Simulation summary

| Compound | Symmetry | System | Theory | Remark | Result | experiment |
|---|---|---|---|---|---|---|
| orthorhombic Cr1 Mo4 W4 | Fmmm | (010) face, 14.0 Å thick film | HSE06 | - | electron work function 4.27 eV | - |
| tetragonal Ge3 Pb1 Te12 | I4/mmm | - | PET-MAD-S 1.6 (machine-learned potential) | doubtful: the cell and its end members may not have kept one structure | formation energy referenced to the P4/mmm phases of PbTe3 and GeTe3 0.348 meV/atom | - |
| trigonal Hf1 Pt3 Se5 Te3 | P3m1 | substitutional arsenic impurity at the selenium site (AsSe) (site 4 of 5), 1/15 substitution | rev-vdW-DF2 | - | density of states N(E) averaged over approximately EF ± 0.4 eV 0.290 states/eV per atom | - |
| tetragonal As1 S1 U1 | I4/mmm | neutral missing sulfur atom (VS), 30-atom host supercell, chemical potentials taken from the elemental phases | PBEsol | - | ΔEf 4.54 eV | - |
| cubic C6 Cr23 | Fm-3m | substitutional lutetium impurity at the chromium site (LuCr) (3-fold site), 1/23 substitution | r2SCAN | - | cell parameter a 10.62 angstrom; mean dopant–neighbour distance over the 3 closest atoms 2.293 angstrom; relative change in volume per atom 4.009 % | - |
| monoclinic Co1 Nb2 Ru5 Ta2 | Cm | - | LDA | - | density of states N(E) averaged over approximately EF ± 0.4 eV 0.647 states/eV per atom | - |
| AgGaTe2 | R3m | (11-20) surface, 6.7 Å film | rMS-RPBEl | - | theoretical electronic band gap 0.55 eV | bulk AgGaTe2 (chalcopyrite, I-42d): band gap 1.35 eV |
| tetragonal As5 Cu6 Sr2 | I4/mmm | neutral missing copper atom (VCu) (4-fold site), simulation box of 26 atoms | HSEsol | - | density of states N(E) averaged over approximately EF ± 0.4 eV 0.209 states/eV per atom | - |
| monoclinic NbTe2 (niobium ditelluride) | Cm | - | r2SCAN+D3(BJ) | - | density of states N(E) averaged over approximately EF ± 0.4 eV 0.746 states/eV per atom | - |
| rhombohedral ordered In0.25Al0.75P0.5As0.5 | R3m | (11-20) face, 6.0 Å thick film | MACE-MPA-0+D3(BJ) (machine-learned potential) | - | surface energy γ 0.88 J m⁻² | - |
| BaBrI | P-62m | - | PBEsol | - | effective mass of electrons 0.56 mₑ | - |
| MgSc2Ir | P4/mmm | (110) surface, 17.6 Å film | r2SCAN | - | electron work function 3.51 eV | - |
| InPS2Se2 | C2 | (100) surface, 14.7 Å film | HSE12s | - | EA 4.12 eV | - |
| TiMoGe4 | C2/m | Zr substituting for Ti, 1 in 6 | MACE-MPA-0 (machine-learned potential) | - | substitution energy -0.27 eV | - |
| orthorhombic Co1 Hf1 O8 Sr4 | Cmmm | neutral native oxygen interstitial (O_i), 28-atom host supercell, chemical potentials taken from the elemental phases | vdW-DF-C09 | doubtful: it includes the strain energy of another functional's geometry | ΔEf -0.14 eV | - |
| trigonal Ge3 Se2 Te1 | P3m1 | - | HSE06 | - | theoretical widest band gap in the vicinity of the Fermi level 0.670 eV; theoretical energy of the lowest unoccupied state relative to the highest occupied state 0.670 eV | - |